First-principles data

- CuAu-type CuInTe$_2$: r2SCAN meta-GGA formation energy from the elements -0.36 eV atom⁻¹ [expt.: CuInTe2 (I-42d): formation enthalpy = -107.1 kJ/mol, or -0.2775 eV/atom]